Simulation summary

Crystal & Case & Functional & Remark & Result \\
\hline
bulk GaAs (F-43m) in which 3.12% of the arsenic sites are occupied by silicon (impurity density 6.9×10²⁰ cm⁻³) & periodic array of neutral dopants, at the undoped r2SCAN lattice, no spin-orbit coupling & TASK on r2SCAN geometries & not checked against measurements & doping-induced valence band edge shift (aligned at the host cores) 0.112 eV; VBM spectral weight 97 %; Si-projected weight of the valence-band edge 3.6 %; E_C(doped) − E_C(undoped) with the host cores aligned 0.083 eV; remaining spectral weight at the bottom of the conduction band 93 %; silicon character of the conduction band edge 0.5 % \\
SnO2 (P42/mnm) with a substitutional cerium concentration of 1.1×10²¹ cm⁻³ (4.17% of the tin positions) & periodic array of neutral dopants, at the undoped r2SCAN lattice, no spin-orbit coupling & HSE06 on r2SCAN geometries & not checked against measurements & doping-induced valence band edge shift (aligned at the host cores) -0.005 eV; VBM spectral weight 98 %; Ce-projected weight of the valence-band edge 0.0 %; E_C(doped) − E_C(undoped) with the host cores aligned 0.251 eV; remaining spectral weight at the bottom of the conduction band 90 %; cerium character of the conduction band edge 0.4 % \\
InGaZnO4 (R3m) containing 3.1×10²¹ cm⁻³ of H_O defects (6.25% of O sites) & crystal with Ga and Zn in separate layers, periodic array of neutral dopants, site beside 1 Ga and 3 Zn, at the undoped r2SCAN lattice, no spin-orbit coupling & HSE06 on r2SCAN geometries & not checked against measurements & doping-induced valence band edge shift (aligned at the host cores) -0.251 eV; VBM spectral weight 53 %; H-projected weight of the valence-band edge 0.0 %; E_C(doped) − E_C(undoped) with the host cores aligned 0.097 eV; remaining spectral weight at the bottom of the conduction band 86 %; hydrogen character of the conduction band edge 4.0 % \\
GaN (P63mc) with Ge on 1.39% of the N sites (6.1×10²⁰ cm⁻³) & periodic array of neutral dopants, at the undoped r2SCAN lattice, no spin-orbit coupling & LAK on r2SCAN geometries & not checked against measurements & doping-induced valence band edge shift (aligned at the host cores) -0.059 eV; VBM spectral weight 76 %; Ge-projected weight of the valence-band edge 0.7 %; energy of the minority-spin valence band edge relative to the majority-spin edge 0.013 eV; E_C(doped) − E_C(undoped) with the host cores aligned 0.054 eV; remaining spectral weight at the bottom of the conduction band 96 % \\
Si3Ge (P-4m2) with B on 12.5% of the Ge sites (1.5×10²¹ cm⁻³) & ordered alloy, periodic array of neutral dopants, at the undoped r2SCAN lattice, no spin-orbit coupling & HSE06 on r2SCAN geometries & not checked against measurements & doping-induced valence band edge shift (aligned at the host cores) 0.157 eV; VBM spectral weight 98 %; B-projected weight of the valence-band edge 3.7 %; E_C(doped) − E_C(undoped) with the host cores aligned 0.129 eV; remaining spectral weight at the bottom of the conduction band 82 %; boron character of the conduction band edge 0.9 % \\
bulk InAs (F-43m) in which 3.12% of the arsenic sites are occupied by bismuth (impurity density 5.6×10²⁰ cm⁻³) & periodic array of neutral dopants, at the undoped r2SCAN+rVV10 lattice, no spin-orbit coupling & TASK on r2SCAN geometries & not checked against measurements & doping-induced valence band edge shift (aligned at the host cores) 0.073 eV; VBM spectral weight 95 %; Bi-projected weight of the valence-band edge 7.1 %; E_C(doped) − E_C(undoped) with the host cores aligned 0.016 eV; remaining spectral weight at the bottom of the conduction band 99 %; bismuth character of the conduction band edge 1.2 % \\
InGaZnO4 (R3m) containing 1.4×10²¹ cm⁻³ of W_In defects (11.1% of In sites) & crystal with Ga and Zn in separate layers, periodic array of neutral dopants, at the undoped r2SCAN lattice, site symmetry m, no spin-orbit coupling & LAK on r2SCAN geometries & not checked against measurements; dopant states pin the Fermi level, so the carrier count is an estimate & doping-induced valence band edge shift (aligned at the host cores) -0.009 eV; VBM spectral weight 99 %; W-projected weight of the valence-band edge 0.1 %; energy of the minority-spin valence band edge relative to the majority-spin edge 0.003 eV; E_C(doped) − E_C(undoped) with the host cores aligned 0.045 eV; remaining spectral weight at the bottom of the conduction band 89 % \\
2H-WSe2 (space group P63/mmc) with As replacing 1.56% of the Se atoms (5.0×10²⁰ cm⁻³) & bulk layered crystal, periodic array of neutral dopants, at the undoped r2SCAN+rVV10 lattice, no spin-orbit coupling & r2SCAN on r2SCAN+rVV10 geometries & not checked against measurements & doping-induced valence band edge shift (aligned at the host cores) 0.058 eV; VBM spectral weight 96 %; As-projected weight of the valence-band edge 2.0 %; E_C(doped) − E_C(undoped) with the host cores aligned 0.021 eV; remaining spectral weight at the bottom of the conduction band 99 %; arsenic character of the conduction band edge 0.2 % \\